Computed values

Crystal & Symmetry & Theory & Result \\
\hline
ScLa2Te2S2 & #139 & r2SCAN+rVV10 & electron occupation of the 5p subshell per tellurium atom 4.6; centre of gravity of the occupied Te 5p states with respect to the Fermi energy -3.47 eV; electron occupation of the 3p subshell per sulfur atom 4.7; centre of gravity of the occupied S 3p states with respect to the Fermi energy -5.02 eV \\
Ti7Fe13O30 & #1 & r2SCAN+U shifted to the HSE06 gap & n(0) 2.42; high-frequency dielectric constant ε_∞ 5.88; 589 nm refractive index 2.56; optical birefringence (λ → ∞) 0.153; optical anisotropy Δn (589 nm) 0.161; direct absorption onset at α = 1 μm⁻¹ 1.61 eV \\
Nb4BaO11 & #182 & DFT-HSE06 & calculated lowest direct bandgap 4.30 eV; bandgap calculated with spin–orbit coupling (SOC) 4.08 eV \\
C6H3O2NCl2 & #2 & r2SCAN+rVV10 shifted to the HSE06 gap & refractive index at 589 nm normal to the ac plane 1.58; n(589 nm) at 25° from c 1.97; RI at 589 nm (vibration direction 45° from a) 2.14 \\